DFT results

Formula, Space group, System, Method, Remark, Result
In4Se3S, "P3m1, trigonal", -, DFT (LDA), doubtful: the gap is so narrow that the bands may be inverted, CBM effective mass 0.06 m₀
Ti3La2Li2Se10, "I4/mmm, tetragonal", under an applied pressure of 4 GPa, DFT-PBEsol, -, D(E) averaged from about 0.4 eV below to about 0.4 eV above EF 0.210 states/eV per atom